Computed values

[r²SCAN+rVV10 with HSE06 band edges] Immm V3B4(001) on Fd-3m ZnCr2O4(100) (remark: this method failed a lab check: a barrier's change between two metals on one substrate): Φ_Bn = 2.82 eV, Φ_Bp = 1.44 eV
[r²SCAN+rVV10] indium phosphide (110) (F4̄3m)/lanthanum oxyfluoride (100) (P4/nmm) interface: interfacial work of separation = 1.22 J/m2, shortest nearest-neighbour distance across the interface = 2.18 Å, interface dipole potential = 2.57 eV
[r2SCAN] largely disordered RhZr/amorphous zirconia, interfacial oxygen 4.5 nm⁻² (remark: a learned potential made the glass): work function of the separated electrode = 4.072 eV
[r²SCAN+rVV10 with HSE06 band edges] lanthanum antimonide (100) (Fm3̄m) on a neodymium oxybromide (001) (P4/nmm) substrate (remark: this method failed a lab check: a barrier's change between two metals on one substrate; 4f levels left out): Φ_Bn = 1.39 eV, Φ_Bp = 4.10 eV
[r²SCAN+rVV10] Nb₄AlC₃(0001) (P6₃/mmc)/molybdenum disulfide (0001) (R3m) interface (remark: this method failed a lab check: work of separation): interfacial work of separation = 1.99 J/m2
[r²SCAN+rVV10] krypton difluoride (112) (I4/mmm)/lanthanum indate (100) (Pnma) interface: interfacial work of separation = 1.97 J/m2, shortest nearest-neighbour distance across the interface = 1.96 Å, interface dipole potential = 1.98 eV
[r²SCAN+rVV10] yttrium dodecaboride (110) (Fm3̄m)/gadolinium stannate (110) (Fd3̄m) interface: shortest nearest-neighbour distance across the interface = 1.31 Å, interface dipole potential = -0.18 eV
[a dielectric-dependent hybrid + SOC] KTaO3/LaGa0.75In0.25O3 on KTaO3(001) (remark: this method failed a lab check: barrier for electrons): band offset CBM(LaGa₀.₇₅In₀.₂₅O₃) − CBM(KTaO₃) = 1.706 eV
[r²SCAN+rVV10] gallium arsenide (110) (F4̄3m)/cadmium sulfide (110) (F4̄3m) interface: interfacial work of separation = 1.37 J/m2, smallest atom-to-atom distance between the two slabs = 2.35 Å, interface dipole energy = -0.05 eV
[r²SCAN+rVV10] tin monoxide (001) (P4/nmm)/Bi₂Al₄O₉(010) (Pbam) interface: interfacial work of separation = 0.16 J/m2, shortest nearest-neighbour distance across the interface = 3.58 Å, interface dipole potential = -0.03 eV
[r²SCAN+rVV10] titanium aluminum carbide 312 (0001) (P6₃/mmc)/gadolinium aluminate (110) (Pnma) interface (remark: this method failed a lab check: work of separation): interfacial work of separation = 2.43 J/m2
[r²SCAN+rVV10] nickel subsulfide (011̄2) (R32)/zirconium carbide (100) (Fm3̄m) interface: interfacial work of separation = 2.94 J/m2, shortest nearest-neighbour distance across the interface = 1.83 Å, contact potential difference Φ(Ni₃S₂) − Φ(ZrC) = 0.85 eV
[r²SCAN+rVV10 with HSE06 band edges] Pnma ScAlO3(100) on Amm2 BaTiO3(010): band offset VBM(ScAlO₃) − VBM(BaTiO₃) = -0.39 eV, band offset CBM(ScAlO₃) − CBM(BaTiO₃) = 2.63 eV
[r²SCAN with HSE06 band edges] HfNi₂Ga in contact with silicon(110) (remark: this method failed its lab check): Φ_Bn = 0.43 eV, Φ_Bp = 0.69 eV
[r²SCAN+rVV10 with HSE06 band edges] tantalum nitride (101̄0) (P6̄m2) on a germanium telluride (100) (Fm3̄m) substrate (remark: this method failed a lab check: a barrier's change between two metals on one substrate): Φ_Bn = 0.65 eV, Φ_Bp = -0.36 eV
[dielectric-dependent PBE0] amorphous B₀.₇Si₀.₃O₁.₆₅/gallium nitride interface (remark: a learned potential made the glass): theoretical insulator band gap = 10.208 eV
[r²SCAN+rVV10] Fm-3m TaN(100) on I4/mmm Ca4As2O(001) (remark: this method failed a lab check: work of separation): interfacial work of separation = 1.39 J/m2
[r²SCAN with HSE06 band edges] rhenium in contact with β-Ga₂O₃(001) (remark: this method failed its lab check): Φ_Bn = 0.62 eV, Φ_Bp = 3.57 eV
[r²SCAN+rVV10] RbLaO₂(0001) (R3̄m)/CaMg₂As₂(0001) (P3̄m1) interface: interfacial work of separation = 0.18 J/m2, shortest nearest-neighbour distance across the interface = 3.61 Å, interface dipole potential = -0.73 eV
[a dielectric-dependent hybrid + SOC] Ba0.5Ca0.5Zr0.75Ti0.25O3/La0.5Y0.5LuO3 on PrScO3(001): band offset VBM(Ba₀.₅Ca₀.₅Zr₀.₇₅Ti₀.₂₅O₃) − VBM(La₀.₅Y₀.₅LuO₃) = -0.602 eV, theoretical band gap of Ba₀.₅Ca₀.₅Zr₀.₇₅Ti₀.₂₅O₃ = 4.593 eV, theoretical band gap of La₀.₅Y₀.₅LuO₃ = 6.447 eV
[HSE06 + SOC] MgSeTe (87.5% Te)/Cd₀.₈₇₅Mg₀.₁₂₅Se₀.₂₅Te₀.₇₅ interface on a (001) Hg₀.₂₅Mg₀.₇₅Te substrate: band offset CBM(Cd₀.₈₇₅Mg₀.₁₂₅Se₀.₂₅Te₀.₇₅) − CBM(MgSe₀.₁₂₅Te₀.₈₇₅) = -0.991 eV, band offset VBM(MgSe₀.₁₂₅Te₀.₈₇₅) − VBM(Cd₀.₈₇₅Mg₀.₁₂₅Se₀.₂₅Te₀.₇₅) = -0.515 eV, theoretical band gap of MgSe₀.₁₂₅Te₀.₈₇₅ = 2.810 eV, theoretical band gap of Cd₀.₈₇₅Mg₀.₁₂₅Se₀.₂₅Te₀.₇₅ = 1.304 eV
[r²SCAN+rVV10] ceria(110) (Fm3̄m)/calcium titanate (001) (Pnma) interface: interfacial work of separation = 1.22 J/m2, shortest nearest-neighbour distance across the interface = 2.33 Å, interface dipole potential = -0.23 eV
[r²SCAN with HSE06 band edges] ZrCu5 on c-BN(001) (remark: this method failed its lab check): Φ_Bn = 3.48 eV, Φ_Bp = 2.30 eV
[r²SCAN+rVV10] titanium diboride (101̄2) (P6/mmm)/Ag₂BaGeS₄(001) (I4̄2m) interface: shortest nearest-neighbour distance across the interface = 1.87 Å, interface dipole potential = -1.29 eV